First-principles data

At the r2SCAN+U level, VWO4 [P-1] shows an effective mass m_n* for electrons 9° away from the c axis of 1.1 m₀, a m_n* at 9° to the bc-plane normal of 3.2 m₀ and a conduction-band effective mass along the ac-plane normal of 31 m₀.

According to r2SCAN, K2PbBi2O6 [C2/m] has a m_e* (2° from [100]) of 0.44 m₀, an electron effective mass along b of 0.47 m₀ and an electron effective mass at 2° from c* of 2.5 m₀.

According to r2SCAN, AgGaO(SeO4) [C2/c] has an electron effective mass along b of 0.32 m₀, an electron effective mass at 6° from c* of 0.33 m₀ and a m_e* (6° from [100]) of 0.41 m₀.

At the r2SCAN level, Cu4GeP10 [R3m] shows an electron eff. mass (ab plane) of 0.23 m₀ and an electron effective mass along [001] of 0.24 m₀.

According to r2SCAN+U, Mn2TeO6 [P42/mnm] has an electron eff. mass (ab plane) of 7.2 m₀ and an electron effective mass along [001] of 17 m₀.

At the r2SCAN+rVV10 level, hexagonal LaBr3 [P63/m] shows an electron eff. mass (ab plane) of 28 m₀.

At the r2SCAN+rVV10 level, RbRuH2Cl8 [P-1] shows an electron mass 5° off the [01−1] direction of 20 m₀ and a m_n* at 14° to the bc-plane normal of 24 m₀.

According to r2SCAN+rVV10, KNa3Al4Se6 [C2/m] has an electron mass 5° off the [101] direction of 0.36 m₀, an electron mass 19° off the [10−1] direction of 0.64 m₀ and an electron effective mass along b of 0.79 m₀.

According to r2SCAN, Na3YIn2O6 [C2/m] has an electron effective mass at 2° from c* of 0.43 m₀ and a conduction-band effective mass normal to that direction of 0.33 m₀.

According to r2SCAN+U, ZnNiCoO(PO4)2 [Pnma] has an electron effective mass along b of 0.72 m₀, a conduction-band effective mass along a of 34 m₀ and an electron effective mass along [001] of 37 m₀.

According to r2SCAN, Na2IrF6 [P42/mnm] has an electron eff. mass (ab plane) of 42 m₀ and an electron effective mass along [001] of 27 m₀.

At the r2SCAN level, C-type GaP3O9 shows a conduction-band effective mass along a of 0.53 m₀, an electron effective mass along b of 0.54 m₀ and an effective mass of electrons along the ab-plane normal of 0.57 m₀.

At the r2SCAN+rVV10 level, KNaAg2Se2 [P-3m1] shows an electron eff. mass (ab plane) of 0.073 m₀ and an electron effective mass along [001] of 0.31 m₀.

At the r2SCAN+rVV10 level, C44H28LiN4 [P-1] shows an electron effective mass at 15° from c* of 8.4 m₀ and a m_n* at 28° to the bc-plane normal of 20 m₀.

According to r2SCAN+U, Sr2YMn2AlO7 [Ima2] has an electron effective mass along [001] of 0.51 m₀, an electron effective mass along b of 0.54 m₀ and a conduction-band effective mass along a of 0.85 m₀.

At the r2SCAN level, KAm(SO4)2 [P-1] shows an electron mass 3° off the [10−1] direction of 49 m₀.

According to r2SCAN+rVV10, AgInSnTe4 [I-4] has an electron eff. mass (ab plane) of 0.39 m₀ and an electron effective mass along [001] of 0.35 m₀.

According to r2SCAN+U+rVV10, α-VTeO4 [P21/c] has an effective mass m_n* for electrons 18° away from the c axis of 1.9 m₀, a m_n* at 18° to the bc-plane normal of 4.4 m₀ and an electron effective mass along b of 4.7 m₀.

According to r2SCAN+rVV10, KSrP [Pnma] has a conduction-band effective mass along a of 0.23 m₀, an electron effective mass along b of 0.30 m₀ and an electron effective mass along [001] of 0.32 m₀.

At the r2SCAN+U+rVV10 level, Li2PbMoCl8 [P-1] shows a m_n* at 5° to the bc-plane normal of 2.4 m₀ and an electron effective mass m_e* (3° off the b-axis) of 8.3 m₀.

According to r2SCAN+rVV10, Gd2GeBr2 [P-3m1] has an electron eff. mass (ab plane) of 0.29 m₀ and an electron effective mass along [001] of 1.2 m₀.

According to r2SCAN, CaMg(TeO3)2 [C2/c] has a m_e* (9° from [100]) of 1.1 m₀, an electron effective mass along b of 1.6 m₀ and an electron effective mass at 9° from c* of 19 m₀.

At the r2SCAN+rVV10 level, C12H20Cl2N2OPt [P-1] shows a m_e* (2° from [100]) of 1.8 m₀ and an electron mass 22° off the [011] direction of 49 m₀.

At the r2SCAN+rVV10 level, KLiMgCl4 [P21/m] shows an effective electron mass m*_e (∥ [101]) of 0.44 m₀, an electron effective mass along b of 0.45 m₀ and an electron mass 15° off the [10−1] direction of 0.46 m₀.

According to r2SCAN, KMgPO4·H2O [Pmn21] has a conduction-band effective mass along a of 0.47 m₀, an electron effective mass along [001] of 0.48 m₀ and an electron effective mass along b of 0.50 m₀.

At the r2SCAN+rVV10 level, MgSc2Br6 [C2/m] shows an electron effective mass along b of 0.93 m₀.

According to r2SCAN, Tl2ScF5 [C2/c] has an electron effective mass along b of 0.54 m₀, a m_n* at 6° to the bc-plane normal of 0.57 m₀ and an effective mass m_n* for electrons 6° away from the c axis of 0.78 m₀.

According to r2SCAN+rVV10, K3LaEr2S6 [C2/m] has an electron effective mass along b of 0.56 m₀, a m_e* (8° from [100]) of 0.58 m₀ and an electron effective mass at 8° from c* of 0.71 m₀.

At the r2SCAN level, Sb5(PO4)6 [P1] shows an electron effective mass at 4° from c* of 11 m₀, an electron mass 8° off the [110] direction of 21 m₀ and an electron mass 6° off the [1−10] direction of 30 m₀.

According to r2SCAN, Ba5Eu8Zn4O21 [I4/m] has an electron eff. mass (ab plane) of 18 m₀ and an electron effective mass along [001] of 43 m₀.

At the r2SCAN+rVV10 level, Rb2SnTe5 [I4/mcm] shows an electron eff. mass (ab plane) of 0.46 m₀ and an electron effective mass along [001] of 0.42 m₀.

According to r2SCAN, BaCaFeN2 [C2/m] has an electron mass 5° off the [10−1] direction of 1.9 m₀, an electron effective mass along b of 2.1 m₀ and an electron mass 24° off the [101] direction of 8.7 m₀.